Task: estimate the harmonic transition-state theory on rev-vdW-DF2 result for the decomposition of adsorbed cyclo[CCCH<sub>2</sub>CHCHCHCHCH] to adsorbed cyclo[CCCHCHCHCHCHCH] and adsorbed H on Si-terminated IrSi(011) (cell axes b < a < c) (remark: this method missed its lab check on barriers; the barrier may be far too high, as the path may not begin at the reactant's lowest pose).
Answer: base-10 logarithm of the forward reaction rate constant in s⁻¹ at 200 °C -0.6, base-10 logarithm of the forward reaction rate constant in s⁻¹ at 300 °C 1.9, base-10 logarithm of the forward reaction rate constant in s⁻¹ at 400 °C 3.7 and log10(k<sub>rev</sub>/s⁻¹) at 300 °C, per site at unit coverages 5.2

Q: What does r²SCAN ΔSCF on r²SCAN+rVV10 geometries give for a surface Ti atom (bonded to 7 Si, and to O of the adsorbate; level with the adsorbate-free surface's top heavy atom) beside intact adsorbed acetone on TiSi<sub>2</sub>(001) (Strukturbericht C54, clean surface) (0.64 nm⁻² coverage) (remark: its lab check passed, but had no case like this; the thin slab distorts; the surface is metastable, as it has a lower form; its calibration, in a metal, may not carry over)?
A: The BE(Ti 2p3/2) relative to the Fermi edge with single-line experimental calibration is 453.93 eV.

Task: estimate the rev-vdW-DF2 result for W adatom on free-standing monolayer 2H-WSe<sub>2</sub> (remark: the same atoms are lower as another defect; not checked against measurements).
Answer: binding energy of the free neutral atom to the sheet (positive if bound) 2.65 eV

Task: estimate the r²SCAN+rVV10 result for Pca2₁ Hf<sub>0.5</sub>Zr<sub>0.5</sub>O<sub>2</sub> with Al on 6.25% and Ta on 6.25% of the cation sites ((001) film, ε<sub>xx</sub> = ε<sub>yy</sub> = -2%, single SQS cell (Hf<sub>14</sub>Zr<sub>14</sub>Al<sub>2</sub>Ta<sub>2</sub>O<sub>64</sub>)).
Answer: effective coordination of Ta atoms 6.6, average bond length l<sub>av</sub> of Ta 2.030 Å, effective coordination of O atoms 3.3 and average bond length l<sub>av</sub> of O 2.096 Å

Q: What does binary-encounter-Bethe (BEB) theory on Hartree-Fock orbitals with an ωB97M-V threshold give for gaseous LaCl2(NCO) (name: dichloro(isocyanato)lanthanum) (remark: not checked against measurements; Hartree-Fock's electronic state may differ from DFT's)?
A: The total electron-impact ionization cross section at 12 eV is 0.142 Å², the total electron-impact ionization cross section at 15 eV is 1.99 Å², the total electron-impact ionization cross section at 20 eV is 5.31 Å², the total electron-impact ionization cross section at 30 eV is 9.80 Å², the total electron-impact ionization cross section at 50 eV is 13.8 Å² and the total electron-impact ionization cross section at 70 eV is 14.8 Å².

Q: What does DFT-PBEsol give for a 4-atom Ti cluster on Cu(100) (lowest form found, unreacted with the surface) (remark: the same calculation in r2SCAN+rVV10 missed its lab check; its magnetic state differs between methods)?
A: The energy per atom to break the cluster up completely into isolated adatoms on the surface is 0.80 eV, the dissociation energy for loss of one atom as an isolated adatom is 1.13 eV, the formation energy per atom relative to the bulk metal is 0.89 eV, the energy released per atom on forming the adsorbed cluster from free gas-phase atoms (positive if exothermic) is 4.93 eV and the E_2 + E_2 − E<sub>N</sub> (adsorbed clusters, N the total number of atoms) is 1.39 eV.

Task: estimate the HSE06-D3(BJ)//r²SCAN+rVV10 result for the etch step (*Si)SiCl3 + Cl(g) → *Si• + SiCl4(g) (Cl• breaking the last Si-Si back bond) on Si(111) covered by 1 ML H (one per top Si atom) (1.15 nm² supercell) (remark: not checked against measurements).
Answer: ΔE<sub>des</sub> of the gaseous product 0.50 eV

Q: What does rev-vdW-DF2//r²SCAN+rVV10 give for TaCl5 adsorbed on a free sheet of graphene (coverage 0.77 per nm², intact) (remark: not checked against measurements)?
A: The adsorption energy (negative if bound) is -0.45 eV.

Q: What does ωB97M-V/C-PCM//B3LYP-D4 give for OH⁻ attack on a Ge(GeH<sub>3</sub>)(SiH<sub>3</sub>)(OH)-SiH<sub>3</sub> cluster representing SiGe with Ge–Si bond rupture in aqueous medium (extra explicit waters: 3, etchant: 1 M, mechanism: direct (no adduct), path: alternative to the lowest found) (remark: this method missed its lab check; rough, as a constrained structure stands in for a saddle; ωB97M-V's barriers for Ge and SiGe are far above those from measured etch rates)?
A: The ΔG‡ at 25 °C (maximum rise in G from the reactants or any prior minimum) is 87.5 kJ/mol.

Task: estimate the r²SCAN+rVV10 result for a slab model of the tetragonal HfO<sub>2</sub> (101) surface (P42/nmc, free-standing, 5 cation layers) (uncapped and unpassivated, modeled in a 1×2 cell, hkl referred to a 3.6 × 3.6 × 5.2 Å unit cell) (remark: not checked against measurements; it may have no barrier to the lower form; only metastable; the k-mesh can miss a band edge).
Answer: average bulk-based EA of the two surfaces 2.43 eV

Task: estimate the DFT-r2SCAN result for substitutional N at the O site in a-InGaZnO with In:Ga:Zn = 1:2:1 (O site with bonds to Zn (1.87, 1.91 Å) and In (1.99 Å) before defect formation, ε<sub>F</sub> at the CBM, μ = ½E(N<sub>2</sub>) and ½E(O<sub>2</sub>)) (remark: a learned potential made the glass; not checked against measurements, and a related check on crystals missed; one site in one model; includes a lasting rearrangement of the glass).
Answer: formation energy of the defect in the +1 charge state 5.10 eV

Task: estimate the optB88-vdW//rev-vdW-DF2 result for the surface reaction CH<sub>3</sub>CH(CH<sub>2</sub>)NCHCNCCH<sub>2</sub>(a) → CH<sub>3</sub>CH(CH<sub>2</sub>)NCHCNC(a) + CH<sub>2</sub>(a) over Ni-terminated Ni<sub>2</sub>Si(100) (δ phase, axes b < a < c) (remark: the same calculation in rev-vdW-DF2 missed its lab check).
Answer: barrier height from the adsorbed reactant to the transition state 1.45 eV

Task: estimate the harmonic transition-state theory on RPBE//rev-vdW-DF2 result for the reaction Ru(Me-amd)* + H* → Ru* + HMe-amd* on Ru(10-15) (HMe-amd: N,N'-dimethylacetamidine, Me-amd: N,N'-dimethylacetamidinate) (remark: the saddle is only one stage's, and another may be higher; DFT didn't follow the whole path).
Answer: log10 of the forward rate constant in s⁻¹ at 200 °C, per site at unit coverages -10.3, log10 of the forward rate constant in s⁻¹ at 300 °C, per site at unit coverages -6.5, log10 of the forward rate constant in s⁻¹ at 400 °C, per site at unit coverages -3.8 and log10(k<sub>rev</sub>/s⁻¹) at 300 °C, per site at unit coverages -0.2

Task: estimate the optB88-vdW//r²SCAN+rVV10 result for the reaction Ru(EtCp)(dmpd) → Ru(EtCp)* + dmpd* (Ru(EtCp)(dmpd) = (2,4-dimethylpentadienyl)(ethylcyclopentadienyl)ruthenium) at a full inhibitor layer of butanal (bound by butanal → C4H7O* + ½ H2; 5.6 per nm²) on bare TiN(100) slab (surface cell area 1.78 nm²) (remark: not checked against measurements; a surface atom is drawn up, over an unknown barrier; from a constrained structure, not a true saddle; the inhibitors move aside, over an unknown barrier).
Answer: transition-state energy referenced to the reactants at infinite separation 6.69 eV, activation energy from the adsorbed state 7.55 eV and shift of the transition-state energy by the inhibitor, inhibited less uninhibited surface, each at its best site 6.71 eV

Task: estimate the r²SCAN+rVV10 result for a •Si≡C_3 centre near the polar-face 4H-SiC/SiO<sub>2</sub> interface (0.8 Å into the 4H-SiC from interface 1, the Si face, (0001), of 4H-SiC against SiO2, total charge 0, reaction: Si• + HF → Si-F + H) (remark: one path at one site in one model; the released atom ends up bonded, not free; more than one step, with one saddle converged; not checked against measurements).
Answer: barrier for the forward reaction 1.13 eV and back-reaction barrier, E<sub>b</sub>,rev 2.91 eV

Task: estimate the DFT (LDA) result for samarium-doped ZrO<sub>2</sub>, monoclinic P21/c polymorph, 6.25% cation-site substitution, 1.56% of O sites vacant as compensation (σ = 0, single SQS configuration, Zr<sub>30</sub>Sm<sub>2</sub>O<sub>63</sub>) (remark: not checked against measurements).
Answer: smallest of the three pseudocubic lattice parameters 5.132 Å, intermediate pseudocubic lattice parameter 5.189 Å and longest pseudocubic axis 5.279 Å